Rh(EtCp)(COD)/purge/O$_2$/purge recipe for thermal ALD of Rh on Rh(211), doses: 10 Pa for 2 s then 100 Pa for 10 s, with 5 s purges, cod: 1,5-cyclooctadiene by a mean-field microkinetic model on optB88-vdW//rev-vdW-DF2 (worse than guessing on published processes) (remark: this model missed its lab check; depends on steps whose barriers are unknown; every site acts as a step edge in the model; the precursor already loosens a ligand as it lands; the model has no sink for the precursor's carbon, so any that stays limits growth; crowding rests on a rough rule; saturation is unsure, as dense layers rebuild the surface; no growth of Rh, with solid RhO2 favoured; that may be false, as this functional puts deposition too far uphill) → net Rh growth per cycle (100 °C) 0.00 atoms/nm²